Q: What does HSE06-D3(BJ)//r²SCAN+rVV10 give for the reaction Zr* + 4 F* + 2 CH3COOH(g) → ZrF2(CH3COO)2(g) + 2 HF(g) at the added Zr atom (originally bonded to 6 F) on β-ZrF4(100) + 1 ZrF4 unit (surface unit cell of 1.54 nm²) (remark: r2SCAN+rVV10 missed its lab check on which materials etch)?
A: The overall reaction energy per atom removed is 1.85 eV.